First-principles data

With HSE06, we obtain for a missing As atom near the interface of Al2O3 on In0.5Ga0.5As(001) terminated by cations (in In0.5Ga0.5As, 4.8 Å from Al2O3/In0.5Ga0.5As interface 2, lower cation-terminated In0.5Ga0.5As(001) face, site coordinated by 2 Ga and 2 In) (remark: one site in one model) a total spin magnetic moment (q = -2) of 1 μB, a minimum Ga-In distance across the vacancy (q = -2) of 2.72 angstrom and a max. Hirshfeld spin per atom (Ga, q = -2) of 0.17 μB.
Calculations on W–S divacancy in freestanding monolayer 2H-WS2 with HSE06 (remark: such sites, shapes and spins missed their lab check) yield a total spin magnetization for charge state +1 of 1 μB, a total spin magnetization for charge state 0 of 0.0 μB, a total spin magnetization for charge state -1 of 1 μB and a total spin magnetization for charge state -2 of 0.0 μB.